Simulation summary

An In atom (bonded to 6 O at 2.11 to 2.36 Å) in amorphous In2O3 (defect-free, quenched sample 2) was studied in r2SCAN with semicore states (remark: such values missed their lab check, which had only other elements; a learned potential made the glass), where its ¹¹⁵In C_Q equals -159 MHz. Within r2SCAN with semicore states, an In atom (bonded to 6 O at 2.10 to 2.55 Å) in underdense amorphous InGaZnO$_{4}$ of density 5.53 g/cm³ (pristine, quenched model 1) (remark: such values missed their lab check, which had only other elements; a learned potential made the glass) is found to have a ¹¹⁵In C_Q of 243 MHz. Within LAK on r2SCAN geometries, an In atom (bonded to 4 O; to 5 O without the defect; 3.61 Å from the defect) at interstitial H (charge -1; as a hydroxyl; nearest metals Zn at 2.5 Å, Ga at 2.9 Å, In at 2.9 Å, Ga at 2.9 Å and In at 3.0 Å) in amorphous phase of In-Ga-Zn-O with 3:1:2 cation stoichiometry (remark: such values missed their lab check, which had only other elements; a learned potential made the glass; it may ionize in a larger cell; metals trap two of the electrons, and in HSE06 such forms are almost never as stable as charge +1; the sign means little, as η is near 1) is found to have a ¹¹⁵In C_Q of -299 MHz. Within r2SCAN meta-GGA, an In atom (bonded to 5 O; 3.94 Å from the defect) at interstitial H (charge +1; as a hydroxyl; nearest metals Ga at 2.5 Å, Zn at 2.6 Å, In at 2.7 Å, In at 2.9 Å and In at 3.1 Å) in amorphous phase of In-Ga-Zn-O with 3:1:1 cation stoichiometry (remark: such values missed their lab check, which had only other elements; a learned potential made the glass) is found to have a ¹¹⁵In C_Q of 153 MHz and an EFG tensor asymmetry of 0.17. Within HSE06 on r2SCAN geometries, an In atom (bonded to 4 O; 1.74 Å from the defect) at an O vacancy holding one H (charge -1; as H on metal; the missing O was bonded to 4 In; nearest metals Ga at 1.7 Å, In at 1.7 Å, In at 1.8 Å, In at 3.2 Å and Zn at 3.6 Å) in amorphous In-Ga-Zn oxide (In:Ga:Zn = 4:1:1) (remark: such values missed their lab check, which had only other elements; a learned potential made the glass; it may ionize in a larger cell; metals trap two of the electrons, and in HSE06 such forms are almost never as stable as charge +1) is found to have a ¹¹⁵In C_Q of -148 MHz. Within LAK on r2SCAN geometries, an In atom (bonded to 5 O; 3.45 Å from the defect) at interstitial H (charge -1; as H on metal; nearest metals In at 1.8 Å, Ga at 2.4 Å, In at 2.6 Å, In at 3.2 Å and Zn at 3.4 Å) in amorphous phase of In-Ga-Zn-O with 2:1:1 cation stoichiometry (remark: such values missed their lab check, which had only other elements; a learned potential made the glass; usually not the lowest form at this charge; includes a lasting rearrangement of the glass) is found to have a ¹¹⁵In C_Q of -137 MHz. Within r2SCAN meta-GGA, an In atom (neighbours O at 2.06, 2.26, 2.30, 2.37 and 2.40 Å; H at 1.73 Å; nearest metal Ga at 2.94 Å; 1.73 Å from the defect) at an O vacancy holding one H (charge +1; as H on metal; the missing O was bonded to 4 In; nearest metals In at 2.1 Å, In at 2.2 Å, In at 2.3 Å, In at 3.0 Å and Ga at 3.3 Å) in amorphous In-Ga oxide (In:Ga = 3:1) (remark: such values missed their lab check, which had only other elements; a learned potential made the glass) is found to have a ¹¹⁵In C_Q of -512 MHz and an EFG tensor asymmetry of 0.30. An In atom (bonded to 5 O; 2.49 Å from the defect) at an O vacancy (charge 0; the missing O was bonded to 2 In and 2 Ga; nearest metals Ga at 1.5 Å, Ga at 1.9 Å, In at 2.4 Å, In at 2.5 Å and Zn at 3.5 Å) in amorphous phase of In-Ga-Zn-O with 4:2:3 cation stoichiometry was studied in r2SCAN meta-GGA (remark: such values missed their lab check, which had only other elements; a learned potential made the glass; it may ionize in a larger cell; the sign means little, as η is near 1), where its ¹¹⁵In C_Q equals -99 MHz and its EFG tensor asymmetry equals 0.99. An In atom (bonded to 5 O; 3.85 Å from the defect) at an O vacancy holding two H (charge +2; as one H on metal and a hydroxyl; the missing O was bonded to 3 In and 1 Zn; nearest metals In at 1.9 Å, In at 2.3 Å, Zn at 2.6 Å, In at 2.8 Å and In at 3.4 Å) in amorphous phase of In-Ga-Zn-O with 10:1:1 cation stoichiometry was studied in LAK on r2SCAN geometries (remark: such values missed their lab check, which had only other elements; a learned potential made the glass), where its ¹¹⁵In C_Q equals 174 MHz. An In atom (bonded to 4 O; to 5 O without the defect; 3.12 Å from the defect) at an O vacancy holding two H (charge +2; as one H on metal and a hydroxyl; the missing O was bonded to 2 Ga and 1 Zn; nearest metals Ga at 1.9 Å, Ga at 2.0 Å, Zn at 2.9 Å, Ga at 3.3 Å and Ga at 3.3 Å) in amorphous phase of In-Ga-Zn-O with 1:3:2 cation stoichiometry was studied in LAK on r2SCAN geometries (remark: such values missed their lab check, which had only other elements; a learned potential made the glass), where its ¹¹⁵In C_Q equals 234 MHz. An In atom (bonded to 5 O at 2.05 to 2.23 Å) in amorphous indium-zinc oxide (2:1 In:Zn) (pristine, quenched model 2) was studied in r2SCAN meta-GGA (remark: such values missed their lab check, which had only other elements; a learned potential made the glass; the sign means little, as η is near 1), where its ¹¹⁵In C_Q equals -138 MHz and its EFG tensor asymmetry equals 0.93. Within r2SCAN meta-GGA, an In atom (bonded to 6 O; 3.22 Å from the defect) at interstitial H (charge -1; as H on metal; nearest metals Zn at 1.6 Å, In at 2.3 Å, In at 2.5 Å, Zn at 2.8 Å and In at 3.1 Å) in amorphous indium-zinc oxide (1:2 In:Zn) (remark: such values missed their lab check, which had only other elements; a learned potential made the glass; the structure isn't a minimum in HSE06; usually not the lowest form at this charge; includes a lasting rearrangement of the glass) is found to have a ¹¹⁵In C_Q of 213 MHz and an EFG tensor asymmetry of 0.55. Within HSE06 on r2SCAN geometries, an In atom (bonded to 4 O; 2.70 Å from the defect) at interstitial H (charge -1; as a hydroxyl; nearest metals Zn at 2.3 Å, Zn at 2.4 Å, In at 2.7 Å, In at 2.7 Å and In at 3.1 Å) in amorphous phase of In-Ga-Zn-O with 5:1:6 cation stoichiometry (remark: such values missed their lab check, which had only other elements; a learned potential made the glass; metals trap two of the electrons, and in HSE06 such forms are almost never as stable as charge +1; includes a lasting rearrangement of the glass; the sign means little, as η is near 1) is found to have a ¹¹⁵In C_Q of 299 MHz. An In atom (with a share of the trapped electrons; neighbours O at 2.12, 2.12, 2.17 and 2.21 Å; nearest metal Ga at 2.83 Å; 1.94 Å from the defect) at an O vacancy (charge 0; the missing O was bonded to 1 In, 2 Ga and 1 Zn; nearest metals Ga at 1.5 Å, In at 1.9 Å, Zn at 2.0 Å, Ga at 2.4 Å and In at 3.2 Å) in amorphous phase of In-Ga-Zn-O with 2:1:3 cation stoichiometry was studied in r2SCAN meta-GGA (remark: such values missed their lab check, which had only other elements; a learned potential made the glass), where its ¹¹⁵In C_Q equals 197 MHz and its EFG tensor asymmetry equals 0.40. Within LAK on r2SCAN geometries, an In atom (bonded to 6 O; 3.97 Å from the defect) at interstitial H (charge +1; as a hydroxyl; nearest metals Ga at 2.4 Å, In at 2.7 Å, Ga at 2.8 Å, Ga at 3.0 Å and In at 3.2 Å) in amorphous indium-gallium oxide (2:1 In:Ga) (remark: such values missed their lab check, which had only other elements; a learned potential made the glass) is found to have a ¹¹⁵In C_Q of 305 MHz. An In atom (bonded to 5 O at 2.12 to 2.20 Å) in amorphous phase of In-Ga-Zn-O with 1:1:4 cation stoichiometry (pristine, quenched model 1) was studied in LAK on r2SCAN geometries (remark: such values missed their lab check, which had only other elements; a learned potential made the glass), where its ¹¹⁵In C_Q equals 206 MHz.